With rev-vdW-DF2, we obtain for EtNH2 adsorbed on Ru(0001), with a quarter layer of O in hcp hollows (2×2) (adsorbed without dissociation, 0.99/nm²) a shortest N-Ru bond length between adsorbate and surface of 2.21 angstrom.